Calculated properties

SevenNet-0 (machine-learned potential) predicts that Cs1 F4 Na1 Ni1 (I4mm, tetragonal) has a K0 of 29 GPa.